{"compound": "Pd15PtBi4", "space_group": "P4/mmm, #123", "system": "(001) slab", "method": "r2SCAN meta-GGA", "surface energy σ [J/m^2]": 1.06}
{"compound": "MgZnTeSe", "space_group": "R3m, #160", "system": "(01-18) slab", "method": "r2SCAN meta-GGA", "surface energy σ [J/m^2]": 0.40}
{"compound": "NaInSi2O6 clinopyroxene", "system": "(110) slab", "method": "r2SCAN meta-GGA", "surface energy σ [J/m^2]": 0.99}
{"compound": "Ge2SiS6", "space_group": "Ibam, #72", "system": "(112) slab", "method": "r2SCAN meta-GGA", "remark": "perhaps lowered by a distortion", "surface energy σ [J/m^2]": 0.39}
{"compound": "TlAgTe", "space_group": "Pnma, #62", "system": "(001) slab", "method": "r²SCAN+rVV10", "remark": "perhaps lowered by a distortion", "surface energy σ [J/m^2]": 0.46}
{"compound": "Al4GeC4", "space_group": "P63mc, #186", "system": "(21-30) slab", "method": "r2SCAN meta-GGA", "surface energy σ [J/m^2]": 1.98}
{"compound": "TiNb2B4", "space_group": "Immm, #71", "system": "(114) slab", "method": "r2SCAN meta-GGA", "surface energy σ [J/m^2]": 3.26}
{"compound": "CoGe2", "space_group": "Cmce, #64", "system": "(210) slab, no spin", "method": "DFT (PBEsol)", "surface energy σ [J/m^2]": 1.34}
{"compound": "GaSb", "space_group": "P4/nmm, #129", "system": "(103) slab", "method": "r²SCAN+rVV10", "surface energy σ [J/m^2]": 0.38}
{"compound": "Pb3GeTe4", "space_group": "P4/mmm, #123", "system": "(111) slab", "method": "r²SCAN+rVV10", "remark": "perhaps lowered by a distortion", "surface energy σ [J/m^2]": 0.31}
{"compound": "LuBiO4", "space_group": "P4/nbm", "system": "(111) surface", "method": "r2SCAN meta-GGA", "surface energy σ [J/m^2]": 0.94}
{"compound": "Mg3ZnS4", "space_group": "Pmn21, #31", "system": "(010) slab", "method": "r²SCAN+rVV10", "surface energy σ [J/m^2]": 0.66}
{"compound": "SrPt5", "space_group": "P6/mmm, #191", "system": "(30-31) slab", "method": "r2SCAN meta-GGA", "surface energy σ [J/m^2]": 1.58}
{"compound": "PtGa3(NO2)4(NO3)16", "space_group": "C2, #5", "system": "(11-2) slab", "method": "r²SCAN+rVV10", "remark": "perhaps lowered by a distortion", "surface energy σ [J/m^2]": 0.25}
{"compound": "TiNb7", "space_group": "I4/mmm", "system": "(100) surface", "method": "r2SCAN meta-GGA", "surface energy σ [J/m^2]": 2.17}
{"compound": "Cu7Al", "space_group": "Fm-3m, #225", "system": "(110) slab", "method": "r2SCAN meta-GGA", "surface energy σ [J/m^2]": 1.80}